DFT results

| Crystal | Space group | Case | Theory | Remark | Result |
|---|---|---|---|---|---|
| RbNa4I5 | C2/m | (010) surface, 4.6 Å film | DFT-PBEsol | - | IP 5.64 eV |
| Sn<sub>3</sub>Ge<sub>4</sub> | C2/m, monoclinic | - | MACE-MPA-0 (machine-learned potential) | - | incompressibility 48 GPa |
| Na<sub>3</sub>Ca<sub>2</sub>TaO<sub>6</sub> | Fddd, orthorhombic | S substitutional on O (site 1 of 2), 1-in-12 replacement | DFT-r2SCAN | - | ΔE<sub>sub</sub> 3.29 eV |
| Hf<sub>3</sub>Co<sub>2</sub>NiSi<sub>3</sub> | P3m1, trigonal | neutral Si interstitial, 36-site supercell | DFT-PBEsol | - | density of electronic states g(E) within roughly 0.4 eV on either side of the Fermi level 0.557 states/eV per atom |
| VSe | Cmcm, orthorhombic | Ta substitutional on vanadium, 1-in-16 replacement | PET-OMat-S (machine-learned potential) | doubtful | ΔE<sub>sub</sub> 0.90 eV |
| WPd<sub>4</sub> | - | (001)-oriented film, ≈8 Å thick, Pd → Pt substitution at the outermost Pd sites | rev-vdW-DF2 | - | work function 5.58 eV |
| ErV<sub>2</sub>Ga<sub>4</sub> | I4/mmm, tetragonal | - | DFT-r2SCAN | - | density of electronic states g(E) within roughly 0.2 eV on either side of the Fermi level 0.762 states/eV per atom; electron spin polarization in an energy window around E<sub>F</sub> -42.72 %; largest atomic spin magnetic moment 2.884 Bohr magnetons |
| In<sub>7</sub>Sn<sub>5</sub> | Pmm2, orthorhombic | Al substitutional on Sn (next to 6 In and 6 Sn), 6.67% Al doping | DFT (LDA) | - | density of electronic states g(E) within roughly 0.4 eV on either side of the Fermi level 0.478 states/eV per atom |
| Sc<sub>4</sub>BBrCl<sub>4</sub> | C2/m, monoclinic | neutral missing Sc atom (next to 2 B, 2 Br and 2 Cl), 30-site supercell | DFT-r2SCAN | - | density of electronic states g(E) within roughly 0.4 eV on either side of the Fermi level 0.324 states/eV per atom |
| NaTi<sub>2</sub>TaO<sub>6</sub> | R-3, rhombohedral | - | DFT-r2SCAN | doubtful: it includes the strain energy of another functional's geometry | heat of formation -2.87 eV atom⁻¹ |
| Sr<sub>6</sub>Co<sub>2</sub>C<sub>6</sub>P<sub>5</sub>N | Pm, monoclinic | - | DFT-HSE06 | - | density ρ 3.362 g/cm³; mean distance to the closest neighbouring atom 1.959 angstrom; lattice parameter a 9.115 angstrom; b lattice parameter 5.802 angstrom; cell length c 9.408 angstrom; β (conventional cell) 118.6 degrees |
| Cd<sub>2</sub>Zn<sub>3</sub>S<sub>2</sub>Se<sub>3</sub>(100) slab | Imm2, orthorhombic | film thickness 8.0 Å | DFT (LDA) | - | electron affinity 4.26 eV |